Compound	Symmetry	Functional	Volume [Å³/atom]
SnZn3O4	Cm, monoclinic	MACE-MPA-0 (machine-learned potential)	14